Computed values

Q: What does r²SCAN+rVV10 give for monoclinic Cu₂FeGaS₄ (space group C2, No. 5)?
A: The formation energy is -0.62 eV per atom.

Task: estimate the HSE06 result for rhombohedral HoLiSe₂ (space group R-3m, No. 166) (remark: 4f levels left out).
Answer: computed least direct gap 3.67 eV

Task: estimate the r²SCAN result for monoclinic RbOH·3H₂O (space group Cm, No. 8).
Answer: formation energy -1.15 eV per atom

Q: What does r²SCAN+rVV10 give for orthorhombic Br₃CsEu (space group Pnma, No. 62)?
A: The shear modulus is 8 GPa and the Young's modulus is 20 GPa.

Task: estimate the HSEsol result for cubic BiCaNa (space group F-43m, No. 216).
Answer: computed band gap 1.57 eV

Task: estimate the r²SCAN result for L12 MnNi₃ (space group Pm-3m, No. 221).
Answer: density 8.59 g/cm³, energy above competing phases -33 meV/atom, cohesive energy 4.50 eV/atom and states at Fermi level 0.44 per eV per atom

Q: What does r²SCAN give for triclinic Co₄KO₈ (space group P-1, No. 2)?
A: The volume is 10.9 Å³ per atom.

Task: estimate the r²SCAN result for SrCoTeO6 (space group P312).
Answer: volume 13.2 Å³ per atom

Q: What does r²SCAN+U give for rhombohedral Co₃O₈V₂ (space group R-3m, No. 166)?
A: The formation energy is -1.90 eV per atom.

Q: What does HSE06 give for orthorhombic NiRb₂Sb₂ (space group Cmcm, No. 63)?
A: The computed band gap is 1.21 eV.

Q: What does r²SCAN give for orthorhombic AgO₂Rb (space group Pmmm, No. 47)?
A: The formation energy is -0.74 eV per atom.

Q: What does r²SCAN give for cubic AsFe₃ (space group Fm-3m, No. 225) (remark: the magnetic order is undecided)?
A: The largest atomic moment is 2.82 μB, the magnetisation is 1.80 T, the size of the spin polarisation at Fermi level is 51 % and the lead of parallel spins over the best other order is 0.0 meV per magnetic atom.